Calculated properties

SnPb5Se8 (C2/m) by rVV10 -> mean separation ⟨d⟩ between tin and its 6 closest neighbors 3.059 Å, mean separation ⟨d⟩ between lead and its 6 closest neighbors 3.102 Å
Sn5HgSe6 (C2/m, no. 12) by DFT (r2SCAN) -> mean separation ⟨d⟩ between tin and its 6 closest neighbors 2.983 Å
Ni4Cu2Ag2In3Sn (Imm2) by DFT (r2SCAN) -> mean separation ⟨d⟩ between tin and its 6 closest neighbors 2.601 Å
Ti8Ge4AlSnPb2 (C2/m, no. 12) by DFT (r2SCAN) -> mean separation ⟨d⟩ between tin and its 6 closest neighbors 2.901 Å, mean separation ⟨d⟩ between aluminum and its 6 closest neighbors 2.877 Å
ZrSnS4 (Cm, no. 8) by r2SCAN+D3(BJ) -> mean separation ⟨d⟩ between tin and its 6 closest neighbors 2.571 Å, mean separation ⟨d⟩ between zirconium and its 6 closest neighbors 2.577 Å
TiSnSi2O8 (Pmmm) by DFT (r2SCAN) -> mean separation ⟨d⟩ between tin and its 6 closest neighbors 1.987 Å
Zr2TiSnO8 (Pmma, no. 51) by hybrid DFT (HSE06) -> mean separation ⟨d⟩ between tin and its 6 closest neighbors 2.081 Å
HfSn2S6 (C2/m, no. 12) by r2SCAN+D3(BJ) -> mean separation ⟨d⟩ between tin and its 6 closest neighbors 2.567 Å